DFT results

| Formula | Space group | Case | Method | Result |
|---|---|---|---|---|
| ordered Ti2NiSi1.5Ge0.5 | Amm2 | - | RPA@r2SCAN | formation energy per atom -0.64 eV atom⁻¹ |
| Bi1 Ca1 Cu1 | P4/nmm | - | OFR2 | electronic density of states near the Fermi level (within about 0.2 eV) 0.122 states/eV per atom |
| Ti2TaAl3 | Cmmm | -3.6% uniaxial strain along [100] | PBEsol | electronic density of states near the Fermi level (within about 0.2 eV) 0.699 states/eV per atom; strain energy 5.784 meV per atom; uniaxial normal stress (compression negative) -2.532 GPa |
| Au5 Sn1 | R32 | - | r²SCAN | reflectivity R(λ = 589 nm) 71.97 %; index of refraction n for 589 nm light 1.708; absorption index k at 589 nm 4.128; absorption index k at 193 nm 1.685 |
| Cd2 Mg1 S6 Zn3 | P3m1 | - | evGW@r2SCAN | computed minimum vertical band gap 3.061 eV |
| CrSn2 | P6222 | - | r²SCAN | net spin moment 1.30 μ_B/atom |
| Al5 Cu1 Ru4 | P4/mmm | +1.5% uniaxial deformation along [100] | PET-OMAD-S (machine-learned potential) | strain energy 1.640 meV per atom; uniaxial normal stress (compression negative) 2.659 GPa |
| SrPtGa2Si | I4mm | at 10 GPa | AM05 | computed band gap Eg 0.00 eV |